DFT (PBEsol) gives LaRhZn11 (space group #2) a near-Fermi-level density of states (DOS, window half-width ≈ 0.4 eV) of 0.367 states/eV per atom.

DFT (PBEsol) gives a La dopant on a Ti site in rock salt titanium nitride (space group #225) (sublattice concentration 1/27) an energy of substitution of 4.68 eV.